CsIF<sub>6</sub> [R-3, #148]
functional: r2SCAN meta-GGA
splitting of the top two valence bands: 2.35 eV

RbPb<sub>2</sub>IO<sub>6</sub> [P2<sub>1</sub>/c, #14]
functional: r2SCAN meta-GGA
splitting of the top two valence bands: 0.00 eV

C18H17N3O [P21]
functional: r2SCAN+rVV10
splitting of the top two valence bands: 0.00 eV

C<sub>24</sub>H<sub>28</sub>N<sub>4</sub>O<sub>14</sub> [P1, #1]
functional: r2SCAN+rVV10
splitting of the top two valence bands: 0.36 eV

KTlS<sub>4</sub> [P1, #1]
functional: r2SCAN+rVV10
splitting of the top two valence bands: 1.27 eV

HgNO<sub>2</sub> [P2<sub>1</sub>/c, #14]
functional: r2SCAN+rVV10
splitting of the top two valence bands: 0.46 eV

Ac<sub>2</sub>MgH<sub>8</sub> [Imm2, #44]
functional: r2SCAN meta-GGA
splitting of the top two valence bands: 0.36 eV

TlScF<sub>4</sub> [C2/c, #15]
functional: r2SCAN meta-GGA
splitting of the top two valence bands: 0.87 eV

TlAgSO<sub>4</sub> [P6<sub>3</sub>, #173]
functional: r2SCAN meta-GGA
splitting of the top two valence bands: 0.00 eV

Rb<sub>2</sub>ZnO<sub>2</sub> [P2<sub>1</sub>/c, #14]
functional: r2SCAN meta-GGA
splitting of the top two valence bands: 0.00 eV

InSiS<sub>3</sub> [P-31m, #162]
functional: r2SCAN+rVV10
splitting of the top two valence bands: 0.29 eV

C<sub>14</sub>H<sub>14</sub>S<sub>2</sub> [P2<sub>1</sub>, #4]
functional: r2SCAN+rVV10
splitting of the top two valence bands: 0.00 eV

Cs<sub>2</sub>Tl<sub>3</sub>NpO<sub>6</sub> [C2/m, #12]
functional: r2SCAN meta-GGA
splitting of the top two valence bands: 0.38 eV

perovskite SrNbO<sub>2</sub>N
functional: r2SCAN meta-GGA
splitting of the top two valence bands: 0.44 eV

Cs<sub>3</sub>Sn<sub>2</sub>I<sub>2</sub>Cl<sub>5</sub> [I4/mmm, #139]
functional: r2SCAN+rVV10
splitting of the top two valence bands: 0.41 eV

K2Be(C2O4)2 [Pnma]
functional: r2SCAN meta-GGA
splitting of the top two valence bands: 0.00 eV

RbAgBeBr4 [P21/m]
functional: r2SCAN+rVV10
splitting of the top two valence bands: 0.16 eV

RaCdOSe [P6<sub>3</sub>mc, #186]
functional: r2SCAN+rVV10
splitting of the top two valence bands: 0.00 eV

Sr2TiO(AsO4)2 [Cc]
functional: r2SCAN meta-GGA
splitting of the top two valence bands: 0.00 eV

RbNaTeBr6 [P312]
functional: r2SCAN+rVV10
splitting of the top two valence bands: 0.31 eV

BaHfS<sub>3</sub> [R-3c, #167]
functional: r2SCAN meta-GGA
splitting of the top two valence bands: 0.06 eV

AsSeI [P2<sub>1</sub>/c, #14]
functional: r2SCAN+rVV10
splitting of the top two valence bands: 0.15 eV

K2CaCdSb2 [P-4m2]
functional: r2SCAN+rVV10
splitting of the top two valence bands: 0.00 eV

Ag<sub>2</sub>Ta<sub>4</sub>O<sub>11</sub> [R-3c, #167]
functional: r2SCAN meta-GGA
splitting of the top two valence bands: 0.00 eV

Tl3ThF7 [Cmcm]
functional: r2SCAN meta-GGA
splitting of the top two valence bands: 0.22 eV

Na<sub>8</sub>As<sub>2</sub>Te [Immm, #71]
functional: r2SCAN+rVV10
splitting of the top two valence bands: 0.17 eV

Na<sub>2</sub>SbAsTe<sub>4</sub> [P2/m, #10]
functional: r2SCAN+rVV10
splitting of the top two valence bands: 0.49 eV

BaSrCr<sub>2</sub>O<sub>8</sub> [R-3, #148]
functional: r2SCAN meta-GGA
splitting of the top two valence bands: 0.00 eV

MgCl<sub>2</sub>·2H<sub>2</sub>O [C2/m, #12]
functional: r2SCAN+rVV10
splitting of the top two valence bands: 0.14 eV

RhSe6Cl3 [R-3c]
functional: r2SCAN+rVV10
splitting of the top two valence bands: 0.00 eV

KCu2AsS3 [P-1]
functional: r2SCAN meta-GGA
splitting of the top two valence bands: 0.09 eV

Na<sub>4</sub>CoIr<sub>3</sub>S<sub>8</sub> [R-3m, #166]
functional: r2SCAN meta-GGA
splitting of the top two valence bands: 0.16 eV